Computed values

* isolated Co adatom on Mo(110) whose top layer contains Pt at a fraction of 1/4: r2SCAN+rVV10 (remark: functionals disagree on its spin; the added element's arrangement is assumed) shortest distance to an Mo atom at the most stable adsorption site 2.39 angstrom, height above the topmost atom of the clean surface at the most stable adsorption site 1.60 angstrom, Bader charge at the most stable site -0.06 e, unsigned Hirshfeld spin moment of the adatom in its ground-state adsorption site 1.99 μ_B